Compound & Symmetry & Functional & Remark & Result \\
\hline
SrVSi2O6 & C2/c & r2SCAN+U & - & B/G 1.83; longitudinal sound velocity 7.23 km s⁻¹; shear-wave speed c$_{s}$ 4.07 km s⁻¹; v$_{m}$ 4.52 km s⁻¹; Debye temperature (Θ$_{D}$) 591 K; minimum lattice contribution to the thermal conductivity 1.6 W/m-K \\
FePd2Au2 & I4/mmm & r2SCAN meta-GGA & - & stiffness matrix element C$_{11}$ 216 GPa; stiffness matrix element C$_{12}$ 123 GPa; stiffness matrix element C$_{13}$ 155 GPa; stiffness matrix element C$_{33}$ 190 GPa; stiffness matrix element C$_{44}$ 59.3 GPa; stiffness matrix element C$_{66}$ 41.7 GPa \\
K$_{2}$Sc$_{2}$NpS$_{6}$ & C2/m, no. 12 & r2SCAN+rVV10 & - & electron DOS mass m$_{de}$ 5.6 m0; effective conduction band density of states (300 K) 3.4e+20 per cm³; CB1–CB2 separation within the CBM spin channel 0.01 eV; hole effective mass 7.3 m0; valence-band density-of-states effective mass 7.5 m0; effective density of states in the valence band at 300 K 5.2e+20 per cm³ \\
C$_{16}$H$_{12}$CoN$_{2}$O$_{6}$ & P2$_{1}$/c, no. 14 & r2SCAN+rVV10 & - & m$_{h}$* (∥ c) 8.6 m0; hole eff. mass (b direction) 8.7 m0 \\
LaAgAl$_{5}$ & P4/mmm, no. 123 & r2SCAN meta-GGA & metallic, and in good metals electrons carry most of the heat & B/G 1.61; longitudinal sound velocity 5.40 km s⁻¹; shear-wave speed c$_{s}$ 3.15 km s⁻¹; v$_{m}$ 3.49 km s⁻¹; Debye temperature (Θ$_{D}$) 380 K; minimum lattice contribution to the thermal conductivity 0.87 W/m-K \\
kotulskite (palladium monotelluride) & P6$_{3}$/mmc, no. 194 & r2SCAN meta-GGA & - & CIELAB lightness L* 90; a* value -6; b* (CIELAB color) 12; metric chroma C*$_{ab}$ 14 \\
La$_{2}$Pd$_{6}$Ga & P$\bar{3}$m1, no. 164 & r2SCAN meta-GGA & - & average Bader charge of La 1.57 e; average Bader charge of Pd -0.59 e; average Bader charge of Ga 0.42 e \\
Pd8GaSi2 & C2/m & r2SCAN meta-GGA & - & bulk modulus 167 GPa \\